DFT results

1. oxygen vacancy (V_O) in amorphous indium gallium zinc oxide with In:Ga:Zn = 2:3:1, site mean: HSE06 (relaxed in HSE06) (remark: a learned potential made the glass; not checked against measurements) lowest one-hop vacancy diffusion barrier, q = +2 0.66 eV
2. bare Si(100) in the p(2×2) buckled-dimer reconstruction, surface Si atom (bonded to 3 Si, and to Br and Ti of the adsorbate; 0.6 Å below the adsorbate-free surface's top heavy atom; one of 2 alike) beside reacted TiBr4 (split into Br3Ti (on Si) and Br (on Si)), θ = 0.85 nm⁻²: r²SCAN on r²SCAN+rVV10 geometries (remark: other products may be lower) ground-state q_Bader(Si) 0.09 e, final-state Bader charge of Si, including the core-hole charge -0.85 e, difference between the highest and lowest initial-state Si 2p3/2 shifts of like atoms 0.12 eV
3. one Kr atom on free-standing graphene with a six-atom hole (one ring) whose 6 rim atoms each carry one H: r²SCAN+rVV10 ZPE corr. at the pass-through TS vs. free gas 0.023 eV
4. Ga₀.₇₅Sc₀.₂₅N, layered hexagonal, buckling suppressed by constraint, B dopant on 12.5% of cation sites, cell and ions relaxed to zero stress, single Ga₃₀Sc₁₂B₆N₄₈ SQS cell: GGA-PBEsol (remark: not checked against measurements) relative energy with respect to the wurtzite phase 223.0 meV per formula unit
5. gas-phase reaction SnF4(thf) → SnF4 + THF, thf: tetrahydrofuran: a collision-limit estimate on CCSD(T)//PBE0-D3(BJ) (remark: not checked against measurements) upper bound on log10(k∞/s⁻¹) at 200 °C 6.6, upper bound on log10(k∞/s⁻¹) at 300 °C 8.5, upper bound on log10(k∞/s⁻¹) at 400 °C 9.9
6. beta-Si3N4 in P63/m, Cr on Si's site, in its lowest form at each charge: HSE06 hybrid DFT (remark: the supercell may bias an open shell's anisotropy; not checked against measurements) algebraically smallest eigenvalue of P_ij, the elastic dipole tensor, in the -1 charge state with E_F at the valence-band edge (positive if the crystal expands) 7.3 eV, elastic dipole tensor, middle principal component, q = -1, E_F at VBM, positive if the defect expands the lattice 10.7 eV, highest elastic dipole principal value for the defect with charge -1, Fermi level at the top of the valence band (expansion positive) 19.1 eV
7. GaP (gallium(III) phosphide), Ge(P) defect, ground-state structure at each charge state q: HSE06 hybrid DFT (remark: not checked against measurements) relaxation volume of the defect with charge 0 6.8 Å^3, biaxial strain coefficient of the formation energy, (001) plane, tensile strain positive, charge state q = 0 -43 meV/%, minimum ∂E_form/∂ε over orientations, uniaxial tension along [110] with lateral relaxation, charge state 0 -40 meV/%, rate of change of the formation energy with uniaxial-stress tensile strain along [110], q = 0, highest value over orientations -1 meV/%
8. amorphous InGaZnO4, Ga atom (bonded to 4 O; 3.72 Å from the defect) at an O vacancy (charge 0; the missing O was bonded to 1 Ga and 3 Zn; nearest metals Ga at 1.5 Å, Zn at 1.5 Å, Zn at 2.6 Å, Zn at 2.7 Å and Ga at 3.6 Å): r2SCAN meta-GGA (remark: such values missed their lab check; a learned potential made the glass) nuclear quadrupole coupling constant C_Q of ⁷¹Ga 8.6 MHz, EFG asymmetry parameter η 0.67
9. MoH2Cp adsorbed on Si-terminated Mo3Si(110): r²SCAN+rVV10//rev-vdW-DF2 (remark: the same calculation in rev-vdW-DF2 missed its lab check) formation energy referenced to solid Mo and gas-phase CH₄ and H₂ 4.56 eV
10. V_O with added N near the a-HfO₂/a-In₃GaZn₂O₈ interface, 6.4 Å into the a-In₃GaZn₂O₈ from interface 1: HSE06 hybrid DFT (remark: one site in one model; a lower structure may be missing; not checked against measurements) dissociation energy for release of a free N atom, E_F = E_CBM of a-In₃GaZn₂O₈ 2.82 eV
11. amorphous In-Ga-Zn oxide (In:Ga:Zn = 2:1:2), O atom (bonded to 2 In, 1 Ga and 1 Zn; 2.76 Å from the defect) at an O vacancy (charge 0; the missing O was bonded to 2 Ga and 1 Zn; nearest metals Ga at 1.4 Å, Ga at 1.7 Å, Zn at 2.0 Å, Zn at 3.0 Å and In at 3.2 Å): HSE06 on r²SCAN geometries (remark: such values missed their lab check; a learned potential made the glass) ¹⁷O quadrupole coupling C_Q (eQV_zz/h) -2.79 MHz
12. an O vacancy holding two H in amorphous In-Ga-Zn oxide (In:Ga:Zn = 2:1:3), Fermi level at the conduction band minimum, against ½O2 and ½H2: r2SCAN meta-GGA (remark: a learned potential made the glass; not checked against measurements) σ(E_f) over sites, q = +2 0.53 eV, σ(E_f) over sites, q = 0 0.49 eV